Computed values

| Compound | Space group | Functional | Result |
|---|---|---|---|
| Pt2Cu2Ge | R-3m | r²SCAN | states at Fermi level with spin-orbit coupling 0.20 per eV per atom |
| hexagonal U₂Cr₃₀P₁₉ | P-6 | r²SCAN | states at Fermi level with spin-orbit coupling 0.56 per eV per atom |
| MgZr3PdPt2In2 | Amm2 | r²SCAN | states at Fermi level with spin-orbit coupling 0.41 per eV per atom |
| Tl4Sn5Sb8Se24 | C2/m | r²SCAN+rVV10 | states at Fermi level with spin-orbit coupling 0.09 per eV per atom |
| orthorhombic HfNiGe | Pnma | r²SCAN | states at Fermi level with spin-orbit coupling 0.13 per eV per atom |
| orthorhombic Sc₂AuSe | Cmcm | r²SCAN | states at Fermi level with spin-orbit coupling 0.48 per eV per atom |
| cubic Ti₃BiH | Pm-3m | r²SCAN | states at Fermi level with spin-orbit coupling 0.62 per eV per atom |
| Ba2Ir2Ga5 | P4/mmm | r²SCAN | states at Fermi level with spin-orbit coupling 0.56 per eV per atom |
| tetragonal MgPdPt₆ | P4/mmm | r²SCAN | states at Fermi level with spin-orbit coupling 1.15 per eV per atom |
| Hf2Ti4C3S3 | C2/c | r²SCAN | states at Fermi level with spin-orbit coupling 0.22 per eV per atom; cohesive energy with spin-orbit coupling 6.62 eV/atom |
| monoclinic MnPd₂Te₃ | P2₁/m | r²SCAN+rVV10 | states at Fermi level with spin-orbit coupling 0.57 per eV per atom |
| monoclinic Fe₃Pt₇ | C2/m | r²SCAN | states at Fermi level with spin-orbit coupling 0.57 per eV per atom; cohesive energy with spin-orbit coupling 5.23 eV/atom |
| orthorhombic Ta₄MoFe₃ | Pmmm | r²SCAN | states at Fermi level with spin-orbit coupling 0.65 per eV per atom |
| triclinic Ag₅AuSe₃ | P-1 | r²SCAN | states at Fermi level with spin-orbit coupling 0.03 per eV per atom |
| La2Pd2Pt6Sb | Amm2 | r²SCAN | states at Fermi level with spin-orbit coupling 0.46 per eV per atom |
| orthorhombic Ca₂LaIr₂ | Immm | r²SCAN | states at Fermi level with spin-orbit coupling 0.54 per eV per atom; cohesive energy with spin-orbit coupling 4.62 eV/atom |
| cubic Mg₃Ir₂Al | Fd-3m | r²SCAN | states at Fermi level with spin-orbit coupling 0.30 per eV per atom; cohesive energy with spin-orbit coupling 4.16 eV/atom |
| La2AuGa3 | Fmmm | r²SCAN | states at Fermi level with spin-orbit coupling 0.66 per eV per atom |
| Hf3Zr3FeTe2 | P-62m | r²SCAN | states at Fermi level with spin-orbit coupling 0.58 per eV per atom |
| Hf3VP4 | P3m1 | r²SCAN | states at Fermi level with spin-orbit coupling 0.26 per eV per atom; cohesive energy with spin-orbit coupling 5.80 eV/atom |
| cubic NiIrCuGa | F-43m | r²SCAN | states at Fermi level with spin-orbit coupling 0.42 per eV per atom |
| monoclinic Y₆Sb₂TeSe₃ | C2/m | r²SCAN+rVV10 | states at Fermi level with spin-orbit coupling 0.35 per eV per atom |
| cubic LiPtAl₂ | Fm-3m | r²SCAN | states at Fermi level with spin-orbit coupling 0.22 per eV per atom; cohesive energy with spin-orbit coupling 4.36 eV/atom |
| Ba3Sn5 | Cmcm | r²SCAN | states at Fermi level with spin-orbit coupling 0.46 per eV per atom |